Computed values

H-transfer step from adsorbed CNH₂ to the Cu(111) surface, CNH₂* → CNH* + H* by harmonic transition-state theory on optB88-vdW//rev-vdW-DF2 (remark: the same calculation in rev-vdW-DF2 missed its lab check on barriers) → log₁₀ of the forward rate constant kf (s⁻¹) at 200 °C -1.1, log₁₀ of the forward rate constant kf (s⁻¹) at 300 °C 1.3, log₁₀ of the forward rate constant kf (s⁻¹) at 400 °C 3.1, base-10 logarithm of the per-site reverse rate constant in s⁻¹ at 300 °C and unit coverages -0.3
dissociation of adsorbed SiBr₂I₂ into adsorbed SiBrI₂ and adsorbed Br on the Si-terminated (021) surface of C49-TiSi₂ (indexed with a < c < b) by r2SCAN+rVV10//rev-vdW-DF2 (remark: not checked against measurements; the surface itself rearranges; an adsorbate has partly split) → reaction energy at infinite separation of the adsorbed species -1.75 eV
AlN (P6₃mc), wurtzite structure, in uniaxial strain normal to (10-10), lateral lattice held by r2SCAN → interatomic distance of the most elongated Al-N neighbor pair at 15% strain in tension 2.109 Å, interatomic distance of the most elongated Al-N neighbor pair at 18% strain in tension 2.201 Å, interatomic distance of the most elongated Al-N neighbor pair at 19.5% strain in tension 2.257 Å, interatomic distance of the most elongated Al-N neighbor pair at 21% strain in tension 2.339 Å
ScCu₂Si₂ (I4/mmm) by RPBE (remark: not checked against measurements) → EPC constant λ 0.172, λtr (∥ a) 0.190, transport electron-phonon coupling strength λtr for current along c 0.173, logarithmically averaged phonon energy ħω_log 21.8 meV